DFT results

Task: estimate the GGA-PBE result for AgCuCl2 in P3m1, #156 (+3.6% biaxial strain in the (0001) plane).
Answer: cell parameter a 4.088 Å, unit cell dimension c 6.682 Å, ρ 4.161 g/cm³, mean nearest-neighbor separation 2.432 Å, shortest Ag nearest-neighbour distance 2.589 Å and longest Ag–neighbour distance in the first coordination sphere 2.618 Å

Task: estimate the GGA-PBE result for FeNi5 in P-3m1, #164.
Answer: formation energy -0.01 eV atom⁻¹

Q: What does DFT-LDA give for Ta6AuCu in Pm-3, #200?
A: The electronic DOS in a window of about ±0.2 eV centered on the Fermi energy is 1.389 states/eV per atom.

Q: What does PW91 give for Al2Sc5N7 in I-4m2, #119?
A: The mean atomic volume is 13.4 Å³/atom.